- theta-alumina, aluminum monovacancy neighboring hafnium at the aluminum position, charge 0, spin 1, on the Al site with 4 O at a mean 1.77 Å and the Al site with 4 O at a mean 1.77 Å, about Cs symmetry, nucleus: Al with 4 O at 1.75 to 1.79 Å, 3.19 Å from the atom with the most spin, mean of 2 alike: DD-PBE0 on HSE06 geometries (remark: the ground state is unsure; the isotropic part lacks core polarization) isotropic ²⁷Al HFCC -1.55 MHz, b(²⁷Al) = (A$_∥$ − A$_{iso}$)/2 0.32 MHz
- the reaction SiH2I2* → SiHI2* + H* on Si-terminated MnP-type RhSi(011) (axes b < a < c) precovered with 10.1 F per nm², 1.58 nm² cell: r2SCAN+rVV10//rev-vdW-DF2 (remark: the same calculation in rev-vdW-DF2 missed its lab check on clean surfaces' barriers; the layer has a lower arrangement that the search missed; the barrier may be too high, as the path starts above the reactants' lowest state; the surface itself rearranges; counts from the reactant's rearranged layer; the top may be too high, as its layer is in a higher form than the reactant's; may include a further rebuilding of the surface) TS energy vs. gas-phase reactant 0.95 eV
- SiH$_2$Cl$_2$(ads) → SiHCl$_2$(ads) + H(ads) on Si-terminated IrSi(011), axes b < a < c, at an Cl precoverage of 8.9 nm⁻², A = 1.57 nm²: harmonic transition-state theory on r2SCAN+rVV10//rev-vdW-DF2 (remark: the same calculation in rev-vdW-DF2 missed its lab check on clean surfaces' barriers; the layer rearranges into a higher form than its reference, and a lower one may exist; an adsorbed state may be short-lived) common logarithm of the rate constant of the back reaction in s⁻¹ per site, at 300 °C and unit coverages -2.2
- a-SiO$_2$/β-Ga$_2$O$_3$($\bar{2}$01), Si atom (bonded to 4 O at 1.60 to 1.74 Å; 2.9 Å from the defect's centre; 0.3 Å into the amorphous SiO2 from the interface) at an O vacancy (charge 0; 1.3 Å into the amorphous SiO2 from the interface) in a stack: PBEsol ΔSCF on HSE06 geometries (remark: atoms' shifts narrowly missed their lab check; one small model of the interface; the frozen core made Si's shifts 12% too large in test molecules) Si 2p core-level shift with respect to the mean binding energy in the interior of a-SiO$_2$ without the defect 0.27 eV, initial-state contribution to the Si 2p core-level shift relative to the mean line position inside defect-free amorphous SiO$_2$ 0.73 eV, final-state relaxation component of the silicon 2p photoemission shift from the average line inside the amorphous SiO$_2$ before the defect is introduced -0.46 eV
- the reaction Ni(EtCp)2(g) + 2/3 Si3H8(g) → NiSi2(s) + EtCpH(g) + cyclo[C(CHCH3)CHCHCHCH](g) + 8/3 H2(g), EtCpH: 1-ethylcyclopentadiene: ωB97M-V with measured sublimation enthalpies and rev-vdW-DF2's formation energy of the solid (remark: this method missed its lab check) ΔH$_{rxn}$(298 K) -1.17 eV
- homogeneous gas reaction RuOF$_4$ + H$_2$S → Ru(OH)(SH)F$_4$ (addition route): ωB97M-V//ωB97X-D3(BJ) (remark: not checked against measurements; spin-contaminated; a far lower saddle may exist) activation enthalpy ΔH‡ at 298 K for the singlet pathway from isolated reactants 141.5 kJ/mol
- bare Co(0001), Si atom (bonded to 3 H and N, and to 2 Co of the surface) of intact adsorbed trisilylamine, coverage 1.19 per nm²: PBEsol ΔSCF on r2SCAN+rVV10 geometries (remark: not checked against measurements; at best metastable, as a reacted form is lower) vacuum-referenced Si 2p3/2 BE shift (adsorbate-free substrate's work function added) from the gas-phase SiH$_3$(NSi$_2$H$_6$) value for Si with bonds to 3 H and N -1.59 eV
- the reaction 2 CoCp(CO)2(g) + 1/2 Si2Cl6(g) + 5/2 H2(g) → Co2Si(s) + 2 CpH(g) + 4 CO(g) + 3 HCl(g): ωB97M(2) with measured sublimation enthalpies and rev-vdW-DF2's formation energy of the solid (remark: the same calculation in ωB97M-V missed its lab check) ΔH$_{rxn}$(298 K) 6.68 eV
- In-Ga-Zn oxide (amorphous, 1:4:1 metal atomic ratio), Ga atom (bonded to 4 O; 2.31 Å from the defect) at interstitial H (charge +1; as a hydroxyl; nearest metals Ga at 2.3 Å, Zn at 2.3 Å, Ga at 2.4 Å, Ga at 2.5 Å and In at 2.8 Å): HSE06 on r2SCAN geometries (remark: such values missed their lab check; a learned potential made the glass) C_Q (e²qQ/h) of ⁷¹Ga -15.2 MHz
- perovskite SrZrO$_3$ with 2 Nb substituting for Zr and 1 Sr vacancy per 8 formula units, stress-free P1 cell, most stable ordering found, pseudocubic frame with a ≤ b ≤ c: DFT (PBEsol) (remark: not checked against measurements) cell length a 4.048 angstrom, lattice parameter b 4.055 angstrom, c lattice parameter 4.069 angstrom, V/f.u. 66.79 Å³, average M–X–M angle between connected octahedra 158.7 °, largest departure of a unit-cell angle from 90° 0.3 °
- (0001) LaF$_3$ surface, ligand transfer F* + SiHCl3 → Cl* + SiHFCl2, which hands Cl to a top La atom (originally bonded to 9 F), cell area 1.33 nm²: rev-vdW-DF2//r2SCAN+rVV10 (remark: not checked against measurements) relative energy of the most stable bound configuration found, referenced to the separated reactants -1.12 eV
- clean (101) facet of anatase-phase TiO$_2$, ordered monolayer of the carboxylic acid C7HF5O2 (R-COOH → RCOO* + H*, R = pentafluorophenyl, H* on a surface anion), molecular coverage 2.58 nm⁻², 1 per periodic cell: optB88-vdW on rev-vdW-DF2 geometries (remark: this kind of calculation missed its lab check; such changes were mostly too negative) coating-induced vacuum level shift without band bending -0.61 eV
- Ti–O bond scission in Ti(OH)$_3$-OTi(OH)$_3$, a molecular model of TiO$_2$, via acidic hydrolysis with H$_3$O⁺ in water, 1 extra explicit H2O, 1 M etchant, hydrolysis: ωB97M-V/SMD//B3LYP-D4 (remark: this method missed its lab check; includes the metal's uptake of water; the metal may hold too few waters; with so few waters the separated reactants lie too high, so the etchant seems too reactive; forms with a further bridge, which can be much lower, were left out) electronic energy change on forming the reactant complex from the isolated reactants -98.4 kJ/mol, transition-state electronic energy for Ti–O bond cleavage relative to separated reactants -55.3 kJ/mol, electronic energy of the post-reactive complex measured from the reactants at infinite separation -58.4 kJ/mol
- extra platinum atom in CH$_2$-bridged organosilicate glass (SiCOH) with a CH$_2$ bridge fraction of 0.25, averaged over the lowest-energy site in each cell: r2SCAN meta-GGA (remark: not checked against measurements; the glass is a bond-switching model) E(+/2+) - E$_{VBM}$ 0.21 eV, E(0/+) - E$_{VBM}$ 0.80 eV, E(-/0) - E$_{VBM}$ 4.56 eV
- wurtzite ZnO (space group P63mc), S on O's site, charge 0, C3v symmetry, atom: the defect's S, with 4 Zn as neighbours: r2SCAN meta-GGA largest principal self-force constant with all other atoms frozen 13.4 eV/Å², on-site IFC (intermediate axis, other atoms fixed) 13.4 eV/Å², on-site IFC (softest axis, other atoms fixed) 13.2 eV/Å²
- HfSiO4 (space group I41/amd), P on Si's site next to Ti on Hf's site, charge -1, spin 1, about Cs symmetry, nucleus: Hf with 8 O at 2.12 to 2.31 Å, 3.6 Å from the atom with the most spin: PBEsol on HSE06 geometries site spin magnetisation (Voronoi-cell integration) 0.014 electrons